Computed values

honeycomb sodium iridate | DFT-r2SCAN | cell volume per atom 11.3 Å³/atom
Zr2EuSrO6 (space group #31) | DFT-r2SCAN | cell volume per atom 13.8 Å³/atom
NiCs2Cl5 (space group #123) | DFT-r2SCAN | cell volume per atom 32.5 Å³/atom
potassium molybdate(VI) (space group #227) | DD-r2SCANH with spin-orbit coupling | difference between the lowest direct and fundamental band gaps (E_dir − Eg) in DD-r2SCANH 0.04 eV
TlMgSm (space group #189) | DFT-PBE | volumetric mass density 7.83 g cm⁻³ | energy above the lowest-energy combination of other phases -101 meV atom⁻¹ | D(EF) 0.14 per eV per atom
Ag2RuSbO6 (space group C2) | DFT-r2SCAN | calculated electronic band gap 0.70 eV
CsTlY2Te4 (space group R-3m) | DFT-HSE06 | calculated electronic band gap 1.51 eV
SnCoF6 (space group #148) | DFT-PBE | volumetric mass density 4.14 g cm⁻³ | energy above the lowest-energy combination of other phases -73 meV atom⁻¹ | atomisation energy per atom 4.08 eV per atom
calcium ferrate(IV) (space group #146), double counting: following, kelvin: 600 | PBEsol+DMFT at 600 K | relative DMFT spectral weight of the magnetic ions at the poorer gap edge (taken as 0 for no gap or a gap set by a wide band) 3 %
Ag4KF4 (space group #65), no spin | DFT-r2SCAN | cell volume per atom 15.8 Å³/atom
patronite vanadium tetrasulfide | r2SCAN+rVV10 | largest atomic magnetic moment 0.96 μ_B | saturation magnetisation μ_0M_s 0.00 T | energy by which FM order is favored over the best competing order -117 meV per magnetic atom
Ga6Ni3Co2 (space group #123) | DFT-r2SCAN | volumetric mass density 8.49 g cm⁻³ | atomisation energy per atom 3.97 eV per atom | D(EF) 0.298 per eV per atom